Calculated properties

With hybrid DFT (HSE06), we obtain for Al₂Ta₃Si₄ in C2, monoclinic a density of states within about 0.2 eV of the Fermi level of 0.141 states/eV per atom.

Calculations on SnTi₄PN₂ in P6̄m2, hexagonal with r²SCAN+SOC yield an energy of formation of -1.37 eV per atom.

With DFT (PBEsol), we obtain for ordered Hg₀.₈Zn₀.₂Se₀.₄Te₀.₆ in R3m, rhombohedral ((112̄0) plane strained biaxially by -1%) a volume of 30.6 Å³ per atom.

Calculations on AlNi₂Mg in P4/mmm, tetragonal (uniaxial strain ε = +0.75% along [110]) with DFT (PBEsol) yield a density of states within about 0.2 eV of the Fermi level of 0.538 states/eV per atom, a mean Fermi velocity of 4.904 10⁵ m/s, an energy relative to the unstrained cell of 0.182 meV/atom and a uniaxial stress, positive in tension of 1.037 GPa.

Calculations on BiSb₃S₆ in Pm, monoclinic with rVV10 yield a bulk modulus of 29 GPa.

Calculations on SnVHfS₆ in R3, rhombohedral with DFT (r2SCAN) yield a computed band gap of 0.00 eV.

Calculations on Pd₅AgV₂ in I4/mmm, tetragonal (same cell size and shape as V₂NiPd₅) with vdW-DF2 yield a net moment of 0.44 μB per atom.

With SCAN, we obtain for GaB₂N₂P in I4̄m2, tetragonal ((110) plane strained biaxially by -1.5%) an energy relative to the unstrained cell of 6.602 meV/atom and a mean in-plane stress, positive in tension of -7.153 GPa.

With DFT (PBEsol), we obtain for BeZnSn2As4 in I-4 a mean electron mass of 0.04 electron masses.

With DFT (r2SCAN), we obtain for HfZn₂O₄ in Pbam, orthorhombic a volume of 11.7 Å³ per atom.

Calculations on Sn₂AgAu₂ in P3m1, trigonal (same cell size and shape as Pd₂AgSn₂) with LAK yield a density of states within about 0.2 eV of the Fermi level of 0.331 states/eV per atom.

Calculations on L12-ordered CuAu₃ ([110]–[001] shear strain: +2.4%) with HISS yield an energy relative to the unstrained cell of 0.786 meV/atom and a shear stress of 0.862 GPa.

With hybrid DFT (HSE06), we obtain for AgBaSi in P6₃/mmc, hexagonal a volume of 28.3 Å³ per atom.

With DFT (PBEsol), we obtain for MoCrSi₄C₆ in P3m1, trigonal a net moment of 0.16 μB per atom.

With DFT (PBEsol), we obtain for ordered Sn₀.₂Ge₀.₈S₀.₂Se₀.₈ in R3m, rhombohedral (uniaxial strain ε = -1% along [0001]) (remark: doubtful: it relaxed to a cell whose proportions differ from the given one's by over 8%) a lowest optical phonon at the zone centre (negative if imaginary) of 46.40 cm⁻¹.

Calculations on VZr₂C₃ in I4/mmm, tetragonal with hybrid DFT (HSE06) (remark: doubtful: it includes the strain energy of another functional's geometry) yield an energy of formation of -0.67 eV per atom.

With SevenNet-l3i5 (machine-learned potential), we obtain for Ba2AgMg in Amm2 a volume of 43.0 Å³ per atom.

With HSE06+BSE, we obtain for Al₂InN₃ in Cmc2₁, orthorhombic a refractive index at 589 nm with excitons of 2.372.

Calculations on GaRuSr₂O₆ in Fm3̄m, cubic with HSE12s (remark: not the ground state) yield a computed band gap of 2.64 eV.

With hybrid DFT (HSE06), we obtain for RuCo₂VTa₂ in C2/m, monoclinic a lowest optical phonon at the zone centre (negative if imaginary) of 83.09 cm⁻¹.

Calculations on W₄VTa₃ in P4/mmm, tetragonal with LAK yield a density of states within about 0.2 eV of the Fermi level of 0.810 states/eV per atom.

Calculations on Zn₄Pt₃Rh in P4/mmm, tetragonal with DFT (PBEsol) (remark: without LO-TO splitting) yield a top optical phonon of 236 cm⁻¹.

With DFT-LDA, we obtain for Ga2AlAsP4 in Amm2 a density of states within about 0.2 eV of the Fermi level of 0.204 states/eV per atom.

Calculations on Co3Ag3O4 in R-3m with DFT (PBEsol) (remark: not the ground state; doubtful) yield an energy of formation of -0.03 eV per atom.

With DFT (r2SCAN), we obtain for ordered Cd₀.₂₅Zn₀.₇₅Te in Pm, monoclinic a lowest optical phonon at the zone centre (negative if imaginary) of 33.10 cm⁻¹, a mean electronic relative permittivity of 7.610 and a long-wavelength refractive index (mean over directions) of 2.759.

With DFT (r2SCAN), we obtain for ScInPbCl6 in P312 a hole mass (harmonic mean over directions) of 1.666 m_e.

With PBEsol+D3(BJ), we obtain for AlSiCN in P3m1 (-3% biaxial strain in the (11-20) plane) a computed band gap of 2.91 eV.

Calculations on SnTl₂Te in I4̄2d, tetragonal with GAM yield an energy of formation of 0.06 eV per atom.

With DFT (r2SCAN), we obtain for VNb₃Co₄ in I4/mmm, tetragonal a volume of 13.3 Å³ per atom.

With rVV10, we obtain for Ti₃S₂Se₄ in P3̄m1, trigonal (remark: without LO-TO splitting) a top optical phonon of 343 cm⁻¹.

With PET-MAD-S 1.6 (machine-learned potential), we obtain for ordered Ba₀.₂₅Ca₀.₇₅Se in P4/mmm, tetragonal (pressurized to 4 GPa) a volume of 27.1 Å³ per atom.

Calculations on W3MoS2Se6 in P3m1 (+1.5% biaxial strain in the (0001) plane) with rVV10 yield a volume of 21.1 Å³ per atom.